DFT results

r2SCAN+rVV10 gives Ga$_7$Cs$_2$Te in R$\bar{3}$m a formation energy of -0.39 eV per atom.

r2SCAN predicts that Ta$_8$RbC$_4$Se$_8$ in P$\bar{3}$m1 has a formation energy of -0.96 eV per atom.

HSEsol gives SnPm$_{30}$N$_{30}$S in R$\bar{3}$ a formation energy of -1.55 eV per atom.

r2SCAN+U+rVV10 gives CuSi$_2$O$_5$ in Pbam a formation energy of -2.46 eV per atom.

Experiment gives NaPO3 (phase not stated) a formation enthalpy of -1207 kJ/mol (298.15 K). r2SCAN gives NaPO$_3$ in I4$_1$/a a formation energy of -2.40 eV per atom.

r2SCAN gives Ti$_2$Sc$_3$N$_5$ in R$\bar{3}$m a formation energy of -2.09 eV per atom.

r2SCAN predicts that InW$_8$V in I4/mmm has a formation energy of 0.01 eV per atom.

r2SCAN gives ordered K$_{0.875}$Li$_{0.125}$Si in Pa$\bar{3}$ a formation energy of -0.17 eV per atom.